First-principles data

Crystal  System  Method  Remark  Result
clean NiSi(010) slab (Miller indices referred to the Pnma cell with b shortest)  Ru atom (bonded to 4 O, and to Ni of the surface) of intact adsorbed RuO4, adsorbate coverage of 0.89 per nm²  r2SCAN+rVV10  the thin slab distorts; the surface is metastable, as it has a lower form; partly dissociated, with a bond stretched by over 18%; at best metastable, as a reacted form is lower  min. Ru-O bond distance 1.79 Å; longest Ru–O bond length 2.08 Å; distance from adsorbate Ru to the bonded surface Ni atom 2.76 Å; height relative to the topmost heavy atom of the surface before adsorption 1.5 Å
Ru(0001) slab with an ordered (2×2) overlayer of O adatoms in threefold hcp positions (¼ monolayer)  surface Ru atom (bonded to 2 O and 9 Ru, and to Ti of the adsorbate; 1.3 Å below the adsorbate-free surface's top heavy atom) beside reacted TiCl4 (split into Cl3Ti (on O and Ru) and Cl (on Ru)), adsorbate coverage of 0.99 per nm²  r2SCAN+rVV10  other products may be lower  min. Ru-O bond distance 2.17 Å; longest Ru–O bond length 2.25 Å; length of the shortest ruthenium–ruthenium bond 2.53 Å; d_max(Ru–Ru) 2.78 Å; length of the Ru-Ti bond to the adsorbed species 2.67 Å